NaSn4As3 (R-3m) by DFT-r2SCAN => √⟨v_F²⟩ 5.21 10⁵ m/s
orthorhombic VO2 (Pbcn, No. 60) by DFT-r2SCAN => largest local moment 0.87 μB, net magnetization 0.40 T, absolute spin polarisation at the Fermi level 100 %, magnetic energy difference ΔE = E_other − EFM (lowest-energy other order) 24 meV per magnetic atom